DFT results

Ga-doped polar orthorhombic Hf0.5Zr0.5O2 (Pca2₁) with Ga on 6.25% of cation sites and charge-compensating vacancies on 1.56% of O sites, (001) film at +1% biaxial strain, one quasi-random Hf15Zr15Ga2O63 cell, single domain, axis 1 the long one and 3 along the polarization as counted from fluorite by r2SCAN+rVV10 (remark: not checked against measurements) -> out-of-plane d33,f of a substrate-clamped film -4.08 pm/V
HfN in Fm-3m, Au on Hf's site, rich limits set by the pure elements or spontaneous vacancies, ignoring other compounds by PBEsol on r2SCAN geometries (remark: not checked against measurements) -> E_sol(Au), Hf-rich, μ_Au = E_bulk(Au) 5.87 eV, E_sol(Au), N-rich, μ_Au = E_bulk(Au) 3.98 eV
free-standing single layer of 1T-HfSe2 with one adsorbed aluminum atom by dielectric-dependent range-separated hybrid r2SCAN -> stable charge state at midgap Fermi level 1 e, most positive thermodynamically stable charge 2 e, most negative stable charge state 0.00 e
W_2 cluster on monolayer WSe2 by r2SCAN+rVV10 (remark: this method missed its lab check; reactions weren't searched for, so a lower one may exist) -> relative energy of the surface-bond-cleaving geometry versus the lowest-lying intact geometry -4.50 eV
antipolar orthorhombic (Pbca) ZrO2 with Y on 6.25% of the cation sites and compensating vacancies on 1.56% of the O sites, with the dopants filling adjacent cation planes in turn, normal to the polar phase's c axis, stress-free, Zr30Y2O63 cell by DFT-LDA (remark: not checked against measurements) -> total energy difference with respect to the polar Pca2_1 polymorph -10.8 meV per formula unit
initially clean Ge(100)-p(2×2) with buckled dimers after adsorption of 3.1 N atoms per nm², reaction 1/2 N2(g) → N(surface), 1.28 nm² cell by RPBE//r2SCAN+rVV10 (remark: r2SCAN+rVV10 missed its lab check on metals; a rebuilt layer, which a real surface needn't reach) -> mean ΔE_rxn from zero up to this coverage 0.48 eV, mean differential reaction energy over the coverage step from 1.6 per nm² to this coverage 0.38 eV
H-terminated Si(111) with one H per top-layer Si atom, etch step (*Si)SiF3 → *SiF + SiF2(g) (SiF2 leaving; once the site has reacted with 2 HF), 1.15 nm² cell by HSE06-D3(BJ)//r2SCAN+rVV10 with a CCSD(T) cluster correction (remark: not checked against measurements) -> reaction energy with the products still adsorbed 1.62 eV
La2Si2O7 in non-crystalline form, reaction La-O + H2O → La-OH + H-O of one molecule with one La-O bond, at one 2.16 Å bond picked for a low transition state, with the attacked La bonded to 6 O, and the leaving O to 3 La at angles of 127° and 138° to the bond by PBE0-D3(BJ) on r2SCAN+rVV10 geometries (remark: barely checked against measurements; a learned potential made the glass; probably about 0.2 eV too low, to judge by coupled cluster on molecules; the search is unsure in glasses with a metal; the attacked bond doesn't fully break; a higher saddle may lie on the way) -> transition-state energy relative to the gas-phase molecule and pristine glass -0.61 eV